Computed values

Task: estimate the r2SCAN ΔSCF on r2SCAN+rVV10 geometries result for a surface Co atom (bonded to H and 9 Co; level with the adsorbate-free surface's top heavy atom; one of 2 alike) beside the adsorbed product of the step B2H6 → H* + B2H5* (B2H6 dissociates at its B-H bond) on bare Co(0001) (coverage 1.19 per nm²) (remark: its lab check passed, but had no case like this; the product may have lower forms; about the mean of a spin-split line).
Answer: Co 2p3/2 CLS relative to the substrate component -0.04 eV, initial-state contribution to the Co 2p3/2 core-level shift relative to the substrate peak -0.07 eV and Co 2p3/2 final-state shift vs. the substrate line 0.03 eV